bare CoSi₂(111) slab whose topmost trilayer is Si–Co–Si, surface Si atom (bonded to 3 Co and 3 Si, and to N of the adsorbate; 0.1 Å below the adsorbate-free surface's top heavy atom) beside intact adsorbed pyridine, coverage = 0.91/nm2; r2SCAN ΔSCF on r2SCAN+rVV10 geometries (remark: its lab check passed, but had no case like this); binding energy of the Si 2p3/2 photoemission line (zero at the Fermi level, calibrated using one measured line) 99.50 eV; Si 2p3/2 chemical shift referenced to the substrate's own Si 2p3/2 line 0.11 eV; Si 2p3/2 XPS shift due to initial-state effects, measured from the substrate's own peak 0.14 eV; screening component of the substrate-referenced silicon 2p3/2 binding-energy shift -0.03 eV